Calculated properties

* TlGaSTe (Fmmm): SevenNet-0 (machine-learned potential) V/N 28.3 Å³/atom